Simulation summary

[RPBE at r²SCAN's lattice] ordered Hf0.5Zr0.5O2 (space group Pc, no. 7), Hf-site Y complexed with O-site N, orthorhombic (polar), (001) planes occupied alternately by Hf and Zr, defect charge +3, O site with CN = 3, C1 local symmetry: mean distance from N to 2 O neighbours (for the defect's N) = 1.361 Å
[r²SCAN on HSE06 geometries] zircon-type ZrSiO4, H interstitial defect complexed with a H interstitial defect, charge -1, spin 1/2, about C1 symmetry, nucleus: Zr with 8 O at 2.19 to 2.33 Å and 1 H at 2.31 Å, with the most spin (remark: hardly checked against measurements for such a metal; this charge is never the stable one; much of the isotropic part may be the PAW potential's error; the isotropic part is numerically unsure by about 3 MHz; the orbital term is left out, and may be large; the isotropic part lacks core polarization; in a test radical the isotropic part was over 25% off the all-electron value): isotropic ⁹¹Zr hyperfine coupling a = 110 MHz
[r²SCAN+rVV10] bare bixbyite Y2O3(111) surface, top Y atom (originally bonded to 5 O) carrying 3 Cl and 2 PMe3 (the surface has 3 H on its O atoms), 1.94 nm² surface cell (remark: a state may be metastable): Bader charge of the Y atom = 2.17 e, total Bader charge of the ligands = -2.40 e, outward displacement of the Y atom = 0.99 Å, length of the Y atom's shortest bond to the surface = 2.17 Å, number of the Y atom's remaining bonds to the surface = 3
[binary-encounter-Bethe (BEB) theory on G0W0 levels//ωB97X-D3(BJ)] gaseous PH2(NEt2), name: (diethylamino)phosphine (remark: this method missed its lab check): peak total electron-impact ionization cross section = 18.8 Å²